Calculated properties

[PBEsol on rescaled r2SCAN geometries] an extra B atom in amorphous Ta4N5, in one cell, at the highest saddle of the easiest endless path, with nearby atoms N 1.44, N 1.46, Ta 2.36, Ta 2.39, Ta 2.41, Ta 2.62, Ta 2.77 Å away, without zero-point energy (remark: not checked against measurements; a most stable site has a host atom moved to another place, and a lower one may have been missed; the chain of hops may not join up in DFT; for H in metallic glasses such barriers are mostly above the measured ones; a learned potential made the glass): activation energy for diffusion = 3.14 eV
[r2SCAN] an extra C atom in amorphous Ti42Si8N50, in one cell, at the highest saddle of the easiest endless path, with nearby atoms N 1.33, Ti 2.09, Ti 2.15, Ti 2.22 Å away, without zero-point energy (remark: not checked against measurements; a most stable site has a host atom moved to another place, and a lower one may have been missed; for H in metallic glasses such barriers are mostly above the measured ones; a learned potential made the glass): activation energy for diffusion = 3.30 eV